Computed values

| compound | space group | system | functional | mean electron mass [electron masses] |
|---|---|---|---|---|
| K5AgS3 | P-62m | - | DFT-LDA | 0.29 |
| CaCu2O4 | I41/a | -4.5% biaxial strain in the (001) plane | BLYP+D3 | 2.32 |
| ScGe2SbS5 | P3m1 | - | GLLB-SC | 0.75 |
| ordered AgTa0.5Nb0.5O3 | R-3 | uniaxial strain ε = +1% along [0001] | GGA-PBEsol | 0.44 |